Calculated properties

DFT-r2SCAN gives SnP3 on H-terminated diamond(111) a specific interface energy γ_i of -0.77 J/m^2.
r2SCAN+rVV10 predicts that a film of PtSi(101) [Pnma] on Nb3Sn(110) [Pm-3n] has a work of separation of 4.27 J/m^2, a minimum atom–atom distance between film and substrate of 2.55 angstrom and a Φ(PtSi) − Φ(Nb3Sn) of 1.36 eV.
DFT-r2SCAN gives Se in place of As at the interface of TiN(001) on In0.5Ga0.5As(001) (1.44×10¹⁴ per cm²) (remark: an idealized interface; this method failed its lab check on Si and Ge) an energy for As-site substitution in the In0.5Ga0.5As interior with respect to the main interfacial site of 1.16 eV, an energy at the As site in the seventh atomic layer of In0.5Ga0.5As relative to the main interface site of 1.05 eV, an E(As site, In0.5Ga0.5As atomic layer 3) − E(main interface site) of 0.73 eV and an energy difference ΔE for As-site substitution in the first In0.5Ga0.5As atomic layer, measured from the main interface site of 0.00 eV.
r2SCAN with HSE06 band edges predicts that HfPd3/ZnO(000-1) (remark: this method failed its lab check) has an n-type Schottky barrier of 1.23 eV and a p-type Schottky barrier of 1.26 eV.
r2SCAN+rVV10 predicts that P42/mnm CoGa3(001) on Immm RbO(001) (remark: this method failed a lab check: work of separation) has a work of separation of 0.52 J/m^2.
r2SCAN with hybrid band edges gives an a-Si0.8Sc0.2O1.9/Si gate stack (remark: a learned potential made the glass; this method failed its lab check) a conduction-band edge of Si0.8Sc0.2O1.9 above that of Si of 2.913 eV and a valence-band edge of Si above that of Si0.8Sc0.2O1.9 of 5.023 eV.
r2SCAN+rVV10 predicts that a film of Sr(0001) [P63/mmc] on YOF(0001) [R-3m] (remark: this method failed a lab check: work of separation) has a work of separation of 0.32 J/m^2.
r2SCAN+rVV10 predicts that P-4m2 AlInP2(112) [zincblende (110)] on P-4m2 Ga2AsP(112) [zincblende (110)], fit 2 (remark: not checked against measurements) has a valence-band edge of AlInP2 above that of Ga2AsP of -0.38 eV and a conduction-band edge of AlInP2 above that of Ga2AsP of 0.03 eV.
r2SCAN+rVV10 predicts that a film of Cu6Sn5(110) [C2/c] on Fe(100) [Im-3m] has a work of separation of 2.89 J/m^2, a minimum atom–atom distance between film and substrate of 2.46 angstrom and a Φ(Cu6Sn5) − Φ(Fe) of 0.62 eV.
r2SCAN+rVV10 gives a film of CuAu3(100) [Pm-3m] on Y3Al5O12(100) [Ia-3d] a minimum atom–atom distance between film and substrate of 1.89 angstrom and a dipole-induced potential shift at the interface of 1.10 eV.
DFT-r2SCAN gives Ge on (110) Si with Se substitution for either Ge or Si at the interface (1.59×10¹⁴ per cm²) a substitutional impurity energy in the bulk of the silicon, referenced to the principal interfacial site of 0.08 eV, an energy on the substitutional site in the fifth atomic layer of Si relative to the main interface site of 0.09 eV, a dopant energy on the Si lattice site in the third Si atomic layer from the interface, relative to the primary interface site of 0.09 eV, a substitutional impurity energy in the second atomic plane of silicon, referenced to the principal interface site of 0.12 eV, a site energy w.r.t. the main interface site (substitutional, 1st Si atomic layer) of 0.14 eV and a site energy w.r.t. the main interface site (substitutional, 1st Ge atomic layer) of 0.03 eV.
r2SCAN+rVV10 gives Ia-3 Lu2O3(110) on Pm-3m NiAl(110) (remark: this method missed its lab check) a film's out-of-plane static permittivity of 12.4.
r2SCAN+rVV10 predicts that Pt(111) bonded to fluorite-type ThO2(110) (remark: this method failed a lab check: a work of adhesion's change between two substrates) has a work of separation of 1.35 J/m^2, a work of adhesion (limited to the metal's work of cohesion) of 1.35 J/m^2 and a Young contact angle θ_Y of 111 deg.
DFT-r2SCAN predicts that an a-La0.8Y0.2O1.09N0.27/MoSe2 monolayer gate stack (remark: a learned potential made the glass; this method failed its lab check) has an insulator mass density ρ of 5.688 g/cm3 and a high-frequency dielectric constant of the insulator of 4.686.
r2SCAN+rVV10 gives a film of NdSF(001) [P4/nmm] on Si3N4(10-10) [P31c] a work of separation of 0.96 J/m^2, a minimum atom–atom distance between film and substrate of 2.22 angstrom and a dipole-induced potential shift at the interface of -0.06 eV.
r2SCAN+rVV10 gives Fm-3m Co2MnSi(110) on P4mm BaTiO3(110) a minimum atom–atom distance between film and substrate of 1.87 angstrom and a dipole-induced potential shift at the interface of 1.05 eV.
r2SCAN+rVV10 predicts that P42/mnm MoO2(100) on P63/m AcBr3(10-10) (remark: this method failed a lab check: work of separation) has a work of separation of 0.60 J/m^2.
r2SCAN+rVV10 with HSE06 band edges predicts that Rh(001) bonded to spinel-type MgGa2O4(001) has an n-type Schottky barrier of 2.05 eV.
r2SCAN+rVV10 with HSE06 band edges gives RuAl(111) [Pm-3m] on Ge2As2Te5(0001) [P-3m1] (remark: this method failed a lab check: a barrier's change between two metals on one substrate) an n-type Schottky barrier of 0.13 eV and a p-type Schottky barrier of 0.33 eV.
DFT-r2SCAN predicts that crystalline Mo3TaC4 on amorphous Al2O3 with 7 O/nm² between them (remark: a learned potential made the glass; this method failed its lab check) has an eWF of 4.982 eV.
r2SCAN+rVV10 with HSE06 band edges predicts that a Sr2GeSe4(100) [Ama2]/GeSe(001) [Pnma] heterostructure has a valence-band edge of Sr2GeSe4 above that of GeSe of -1.54 eV and a conduction-band edge of Sr2GeSe4 above that of GeSe of -0.24 eV.
r2SCAN with HSE06 band edges gives LaB6/β-Ga2O3(100) (remark: this method failed its lab check) an n-type Schottky barrier of 0.17 eV and a p-type Schottky barrier of 4.02 eV.
r2SCAN+rVV10 predicts that RuAl(110) bonded to ZrO2(001) (tetragonal zirconia type) (remark: this method failed a lab check: a work of adhesion's change between two substrates) has a work of separation of 1.58 J/m^2, a work of adhesion (limited to the metal's work of cohesion) of 1.58 J/m^2 and a Young contact angle θ_Y of 115 deg.
DFT-HSE06 predicts that a MgGeAs2(100) [I-42d]/Ge(100) [Fd-3m] heterostructure, coincidence cell 2 (remark: this method missed its lab check) has a valence-band edge of MgGeAs2 above that of Ge of -0.36 eV and a conduction-band edge of MgGeAs2 above that of Ge of 0.46 eV.
dielectric-dependent PBE0 predicts that an a-Ga2Sn2O7/4H-SiC gate stack (remark: a learned potential made the glass) has a calculated insulator bandgap E_g of 3.377 eV.
DFT-r2SCAN predicts that Sc2Pt/InGaP2(110) has a specific interface energy γ_i of -0.55 J/m^2.
r2SCAN+rVV10 with HSE06 band edges gives Ru(0001) bonded to B-type pentoxide-type Nb2O5(100) an n-type Schottky barrier of 0.84 eV.
r2SCAN+rVV10 with HSE06 band edges predicts that Fm-3m MgO(100) on Pm-3m Sr3BiN(110) has a valence-band edge of MgO above that of Sr3BiN of -4.50 eV and a conduction-band edge of MgO above that of Sr3BiN of 1.47 eV.
r2SCAN with HSE06 band edges gives Rh2Ge/AlGaN2(000-1) (remark: this method failed its lab check) an n-type Schottky barrier of 2.54 eV and a p-type Schottky barrier of 1.64 eV.
r2SCAN+rVV10 gives Cr(110) bonded to zircon-type YVO4(100) an interfacial distance of 1.22 angstrom.
r2SCAN with HSE06 band edges predicts that PtSn4/O-terminated diamond(111) (remark: this method failed its lab check) has an n-type Schottky barrier of 4.16 eV and a p-type Schottky barrier of 1.14 eV.
HSE06 with spin–orbit coupling predicts that the Cd0.4375Zn0.5625S/ZnSe interface (substrate: ZnSe(001)) has a conduction-band edge of ZnSe above that of Cd0.4375Zn0.5625S of 0.318 eV, a valence-band edge of Cd0.4375Zn0.5625S above that of ZnSe of -0.596 eV, a calculated band gap of Cd0.4375Zn0.5625S of 2.601 eV and a calculated band gap of ZnSe of 2.323 eV.